Calculations on SiO2 (space group I41/amd) with DFT (PBEsol) (remark: doubtful: it includes the strain energy of another functional's geometry) yield an E − E(I-42d) of 131.8 meV per atom.